Computed values

1. La$_3$Ga [Pm$\bar{3}$m], (111) facet, 14.3 Å film: LDA (VWN) (remark: doubtful: it includes the strain energy of another functional's geometry) specific surface energy 0.9 J/m2
2. RhNiAl$_2$ [P4/mmm], (110) facet, 8.4 Å film: revPBE (remark: doubtful: it includes the strain energy of another functional's geometry) specific surface energy 1.6 J/m2
3. cadmium telluride, vanadium-for-cadmium substitution, 1 in 16: PBEsol a 6.485 Å, mean dopant-site bond length (CN = 4) 2.666 Å, ΔV$_{atom}$/V$_{atom}$ -0.513 %
4. CoNiSi$_4$ [C2/m], (100) facet, 12.3 Å film: PBE DOS within ~0.2 eV of E$_F$ 0.259 states/eV per atom
5. ordered GaSe$_{0.5}$S$_{0.5}$ [P$\bar{3}$m1], freestanding sheet, 3 layers: PBE+D3(BJ) (remark: doubtful) EA 4.1 eV
6. RuCoZnGe [F$\bar{4}$3m], (110) facet, 8.2 Å film: PBE DOS within ~0.2 eV of E$_F$ 0.910 states/eV per atom
7. trigonal tellurium [P3$_1$21], substitutional iodine (ITe), 1 in 27: LDA (remark: doubtful: it includes the strain energy of another functional's geometry) substitutional energy -0.2 eV
8. Ca$_3$PbF$_8$ [P4/mmm]: PBE a 3.967 Å, lattice parameter c 11.39 Å